1. gas-phase reaction InH3(NH2Me) → InH3 + MeNH2: r²SCAN-D4//PBE0-D3(BJ) (remark: this method missed its lab check) ΔH_diss(298 K) of the bond 87.0 kJ/mol
2. aqueous Ge(OH)3-Cl + OH⁻ reaction (Ge-Cl bond broken), microsolvated by 3 extra waters, 1 mol/L etchant, associative route, not the most favorable path found: PBE0-D3(BJ)/SMD//B3LYP-D4 (remark: this method missed its lab check) Gibbs energy of activation at 25 °C taken as the largest increase from the reactants or any preceding minimum 40.0 kJ/mol
3. Ga-Nb co-doped m-ZrO2 (P21/c), 3.12 cat% Ga and 3.12 cat% Nb, 0 GPa, Zr30GaNbO64 quasirandom supercell, single configuration: HSE06 (remark: not checked against measurements) average ion-clamped dielectric constant ε∞ 4.54
4. interstitial O in amorphous InGaZnO4, at a site where it rests at charge 0 as a peroxide ion, with O bonded to Ga at 1.95 Å, Ga at 2.16 Å, and O bonded to Zn at 1.99 Å, Ga at 2.03 Å: HSE06 (relaxed in HSE06) (remark: a learned potential made the glass; not checked against measurements, and a related check on crystals missed; one site in one model; includes a lasting rearrangement of the glass) effective correlation energy U_eff -1.44 eV